First-principles data

Formula & Space group & Case & Functional & Remark & Result & experiment \\
\hline
HgCdSTe & R3m & - & hybrid DFT (HSE06) & - & theoretical gap between the highest occupied and lowest unoccupied levels 0.049 eV & - \\
cubic intermetallic TaCo2 & #227 & W_Ta defect, site fraction 1/8 & hybrid DFT (HSE06) & doubtful & net μ_spin per cell 30.87 μ_B & - \\
tetragonal intermetallic YRh2Ga2(100) surface & #129 & 4.2 Å thick & BEEF-vdW & - & work function Φ 4.26 eV & - \\
tetragonal lanthanum ruthenium nickel arsenide (LaRuNiAs2) & #129 & (100) face, 8.5 Å thick & hybrid DFT (HSE06) & - & work function Φ 4.00 eV & - \\
tetragonal intermetallic TaNb5W2 & #139 & - & PET-MAD-S 1.6 (machine-learned potential) & - & minimum optical phonon frequency ω_min at the Γ point (imaginary modes negative) 90.65 cm^-1 & - \\
Nb3B4 & C2/m & Cl substituting for B (9-fold site), 1 in 20 & hybrid DFT (HSE06) & - & average DOS within approximately ±0.4 eV of the Fermi level 0.261 states/eV per atom & - \\
hexagonal intermetallic Zr3PdCu2Al3 & #189 & Au_Cu defect, site fraction 1/12 & r2SCAN+SOC & - & average DOS within approximately ±0.4 eV of the Fermi level 0.493 states/eV per atom & - \\
tetragonal intermetallic Ta5W(110) surface & #123 & 6.9 Å thick & DFT-PBEsol & - & work function Φ 4.85 eV & - \\
tetragonal intermetallic Pt2Au & #139 & - & optB88-vdW & - & average DOS within approximately ±0.2 eV of the Fermi level 1.282 states/eV per atom; avg. Fermi velocity vF 3.542 10⁵ m/s & - \\
trigonal AlGa2B3N6 & #157 & - & DFT (LDA) & doubtful: it includes the strain energy of another functional's geometry & formation energy from the elements -0.94 eV/atom & - \\
Ti4CoCu3 & I4mm & neutral Ti-on-Cu antisite (next to 4 Co, 4 Cu and 6 Ti), 32-atom cell, from the pure elements & AM05 & doubtful: it includes the strain energy of another functional's geometry & defect formation enthalpy ΔHf 0.69 eV & - \\
titanium diselenide & - & (001) thin film, ≈8-Å-thick layer & DFT-PBEsol & - & work function Φ 5.40 eV & - \\
orthorhombic intermetallic TiAu2Zn2 & #63 & - & vdW-DF-cx & doubtful: it includes the strain energy of another functional's geometry & formation energy from the elements -0.32 eV/atom & - \\
orthorhombic Ga4P3As & #17 & neutral Va_Ga defect (next to 1 As and 3 P), 32-atom simulation cell & DFT-PBEsol & - & theoretical widest gap in the density of states around EF 1.086 eV; theoretical gap between the highest occupied and lowest unoccupied levels 0.000 eV & GaP0.75As0.25 (alloy, F-43m): band gap = 2.12 eV (300 K, indirect, single-crystal epitaxial film, optical measurement) \\
orthorhombic strontium mercury phosphide (Sr2HgP2) & #36 & As_P defect (8-fold site), site fraction 1/12 & hybrid DFT (HSE06) & - & substitutional energy -0.19 eV & - \\
trigonal cesium potassium bromide (CsK2Br3) & #164 & - & DFT (LDA) & - & average electron effective mass 0.36 m_0 & - \\
tetragonal intermetallic Ti2MoGa2(101) surface & #127 & 12.1 Å thick & DFT-PBEsol & - & specific surface energy 2.24 J m⁻² & - \\
orthorhombic Ag2HgGeS2Te2(110) surface & #42 & 15.0 Å thick & hybrid DFT (HSE06) & - & theoretical minimum direct energy gap 1.322 eV & - \\
monoclinic intermetallic Mg4CuGa & #15 & - & DFT-PBEsol & without LO-TO splitting & ω_max(Γ) 300 cm^-1 & - \\
SnGe2SeTe2 & Cm & (010) surface, 8.3 Å film & hybrid DFT (HSE06) & - & theoretical minimum direct energy gap 0.707 eV & - \\
orthorhombic indium gallium aluminum phosphide (InGa2AlP4) & #25 & Zn_In defect, site fraction 1/4 & LAK & - & theoretical widest gap in the density of states around EF 2.101 eV; theoretical gap between the highest occupied and lowest unoccupied levels 0.000 eV & - \\
orthorhombic scandium platinum carbide (Sc3PtC) & #74 & neutral Va_Sc defect (13-fold site), 30-atom supercell, referenced to the pure elements & BEEF-vdW & doubtful: it includes the strain energy of another functional's geometry & defect formation enthalpy ΔHf 3.05 eV & - \\
rhombohedral CdInSbSe(11-20) surface & #160 & 13.4 Å thick & DFT (r2SCAN) & - & theoretical bandgap 1.08 eV & - \\
hexagonal vanadium gallium carbide (V2GaC) & #194 & Ta_V defect, 6.25% Ta-doped & DFT (r2SCAN) & - & unit-cell parameter a 2.932 angstrom; unit cell dimension c 12.83 angstrom; ⟨dNN⟩ (dopant site, 3-fold coordination) 2.116 angstrom; relative change in mean atomic volume 1.355 % & - \\
tetragonal intermetallic SrCa4Mg(110) surface & #123 & 8.5 Å thick & DFT-PBEsol & - & average DOS within approximately ±0.2 eV of the Fermi level 1.260 states/eV per atom & - \\
cubic cesium cadmium chloride & - & - & DFT (r2SCAN) & doubtful & hole effective mass (harmonic mean over directions) 0.628 m_0 & - \\
monoclinic aluminum zirconium carbide (Al4Zr2C5) & #12 & S_C defect (next to 6 Zr), site fraction 1/15 & hybrid DFT (HSE06) & - & average DOS within approximately ±0.4 eV of the Fermi level 0.091 states/eV per atom & - \\
tetragonal intermetallic Pd8In & #139 & - & DFT (LDA) & - & theoretical bandgap 0.00 eV & - \\
trigonal lanthanum thallium iodide (LaTlI) & #164 & 2D form, 2 layers thick & r2SCAN+D3(BJ) & - & EA 3.53 eV & - \\
hexagonal dinickel germanide & #194 & As_Ni defect (11-fold site), site fraction 1/24 & hybrid DFT (HSE06) & doubtful & substitutional energy 2.18 eV & - \\
monoclinic tantalum niobium molybdenum phosphide (TaNbMoP3) & #8 & (010) face, 8.2 Å thick & AM05 & - & average DOS within approximately ±0.2 eV of the Fermi level 0.732 states/eV per atom & - \\
monoclinic lanthanum titanium trioxide(100) surface & #12 & 13.1 Å thick & PBEsol+DMFT & - & largest paramagnetic-state d-shell local moment at long times 0.159 μ_B; largest instantaneous d-shell magnetic moment 1.276 μ_B; quasi-particle mass in units of the bare band mass 1.247 & - \\